We ran rev-vdW-DF2 on the band of the antisymmetric C-H stretch of CH3 bonded to Si (6 modes per cell) at the reacting site after the step N-H* + SiMe3(NMe2) → N-SiMe3* + HNMe2 on a-Si3N4 surface (4.3 NH2 nm⁻², 4.3 NH nm⁻²) (1.2 nm² per periodic cell) (remark: such values missed their lab check in r2SCAN+rVV10; one small patch, and a learned potential made the glass; the product may have lower forms) and found that its mean harmonic wavenumber weighted by IR intensity is 3002 cm-1. We ran r2SCAN+rVV10//rev-vdW-DF2 on H elimination from adsorbed CH3 to adsorbed CH2 on Si-terminated PtSi(011) (lattice axes b < a < c) carrying 15.8 preadsorbed Si/nm² (slab cell with a surface area of 1.58 nm²) (remark: the same calculation in rev-vdW-DF2 missed its lab check on clean surfaces' barriers; the surface itself rearranges; the layer rearranges into a lower form than its reference; the barrier may be too high, as the path starts above the reactants' lowest state; the search may have missed a lower arrangement of the layer) and found that its intrinsic activation energy of the surface step, from the adsorbed reactant is 2.38 eV. We ran rev-vdW-DF2//r2SCAN+rVV10 on initially bare tetragonal SrTiO3(001), TiO2-ended, after adsorbing 9.9 HF per nm² (1.21 nm² cell) (remark: a rebuilt layer, which a real surface needn't reach) and found that its surface-modification-induced change in vacuum level relative to the electrostatic potential at the slab center is 0.77 eV. We ran r2SCAN on r2SCAN+rVV10 geometries on an N atom (in C8H24N4Ta; bonded to 2 C and Ta) of the adsorbed product of the step Ta(NMe2)5 → Ta(NMe2)4* + NMe2* on bare W(110) surface (at a coverage of 0.88/nm²) (remark: the product may have lower forms) and found that its ground-state q_Bader(N) is -1.26 e. When OH⁻-mediated Ti–O bond scission in the TiO2 model cluster Ti(OH)3-OTi(OH)3 in water (1 M etchant, +6 explicit H2O, hydrolytic cleavage) is calculated with B3LYP-D4/C-PCM (remark: this method missed its lab check; the metal has fewer neighbors than in many solids, so may react far more easily than its film; the metal may hold too few waters; ωB97M-V's barriers on metals are below measured ones; forms with a further bridge, which can be much lower, were left out), the ΔG at 25 °C from the lower to the upper of the two points defining the ωB97M-V barrier is 44.9 kJ/mol. We ran LDA on r2SCAN+rVV10 geometries on a short-circuited RuO2(100)/Hf0.5Zr0.5O2(001)/RuO2(100) capacitor with a polar Pca2_1 film and O-terminated electrodes (8 cation planes thick, ordered alloy, rutile RuO2 strained to fit the film, abrupt single-domain model, polarization counted from cubic fluorite, with 1 O removed for each outermost cation at its top interface, polarized toward the top interface) (remark: not checked against measurements; an electrode reconstructed; sensitive to spin in the reference capacitor; the reference film became distorted at an interface) and found that its top-interface n-type SBH change from its stoichiometric value is 0.27 eV. We ran r2SCAN meta-GGA on diamond (Fd-3m) with As on 0.781% of the C sites (1.4×10²¹ cm⁻³) (periodic array of neutral dopants, at the undoped r2SCAN lattice, site symmetry -43m) (remark: not checked against measurements) and found that its interatomic distance from As averaged over its first nearest neighbors (1NN) is 1.763 angstrom, its displacement Δr of As relative to the host lattice site is 0.00 angstrom and its average nearest-neighbor distance of the replaced atom in the undoped crystal is 1.541 angstrom. When an O atom (neighbours Ga at 1.85 Å (which has 4 O), Zn at 1.94 Å (4 O), Zn at 1.99 Å (4 O); 2.36 Å from the defect) at an O vacancy (charge +2; the missing O was bonded to 1 Ga and 2 Zn; nearest metals Zn at 2.0 Å, Zn at 2.7 Å, Ga at 2.7 Å, Zn at 2.8 Å and Zn at 3.0 Å) in amorphous Ga-Zn oxide (Ga:Zn = 1:5) is calculated with LAK with a full core hole on r2SCAN geometries (remark: such values missed their lab check; a learned potential made the glass; includes a lasting rearrangement of the glass), the O K-edge absorption onset shift relative to the same atom without the defect is -0.17 eV and the ΔE_centroid (O K-edge XAS, relative to the same atom without the defect) is 0.14 eV.